| formula | system | functional | remark | isotropic Pt-195 hyperfine coupling of the atom with the most spin (charge state -2) [MHz] |
|---|---|---|---|---|
| Pt at the Si site with added H near the interface of a HfO₂/SiO₂ bilayer on Si₀.₇₅Ge₀.₂₅(001) strained to match Si | 3.1 Å into the Si0.75Ge0.25 from interface 1, the upper (001) face of Si0.75Ge0.25 against SiO2 | HSE06 | one site in one model; this method missed its lab check | -184.0 |